Calculated properties

compound; symmetry; method; remark; effective mass of electrons [m0]
TiAuIn; F-43m; DFT-LDA; -; 0.56
CNAS (Ca3Al3Si2NbO14); -; DFT (PBEsol); doubtful; 2.53
Ba4Tl3InBi2As2; Cm; PBEsol+D3(BJ); -; 0.39
Sr2PdPtO6; P312; DFT (PBEsol); doubtful; 1.65